formula	space group	system	theory	remark	E_surf [J/m2]	measured
D019 Fe3Ge	P63/mmc	(10-11) surface, 15.1 Å film	DFT-r2SCAN	doubtful	1.91	-
calcium metagermanate perovskite (001)	Pnma, no. 62	thickness t = 7.9 Å	DFT-r2SCAN	doubtful: it includes the strain energy of another functional's geometry	1.33	-
R-diniobium pentoxide (010)	-	thickness t = 3.8 Å	DFT-HSE06	-	0.60	-
PtLaAs (110)	I41md, no. 109	thickness t = 7.4 Å	DFT-HSE06	doubtful: it includes the strain energy of another functional's geometry	1.01	-
β-wolfram (110)	-	thickness t = 15.1 Å	r2SCAN+D3(BJ)	-	4.40	W (Im-3m): mean surface energy = 2.765 J/m²
Rh2EuGe2 (100)	I4/mmm, no. 139	thickness t = 6.2 Å	DFT-PBEsol	-	1.63	-
Sc2ZrCoCu2Al3	Amm2	(010) surface, 11.3 Å film	DFT-r2SCAN	-	1.62	-
NiIrSrSb2 (100)	P4/nmm, no. 129	thickness t = 11.4 Å	DFT-HSE06	doubtful: it includes the strain energy of another functional's geometry	0.85	-